Q: What does HSE06 give for an Al atom (bonded to 3 N at 1.86 Å; 2.1 Å from the defect's centre; 0.9 Å into the Al0.25Ga0.75N from the interface at the N face (000-1) of GaN) at an N vacancy (charge +1; 1.6 Å into the Al0.25Ga0.75N from the interface at the N face (000-1) of GaN) in a stack of fully strained Al0.25Ga0.75N epilayer on GaN(0001) (remark: one small model of the interface; the alloy is an ordered stand-in)?
A: The intrinsic-atomic-orbital (IAO) charge of Al (ground state) is 0.99 e.

Task: estimate the HSE06 result for an Al atom (bonded to 1 F at 1.73 Å and 4 O at 1.80 to 1.96 Å; bonded to the added F; 1.7 Å into the amorphous Al2O3 from the interface) at an O vacancy with added F (charge +1; 1.4 Å into the amorphous Al2O3 from the interface) in a stack of amorphous Al2O3 on bixbyite In2O3(001) (remark: one small model of the interface).
Answer: intrinsic-atomic-orbital (IAO) charge of Al (ground state) 1.36 e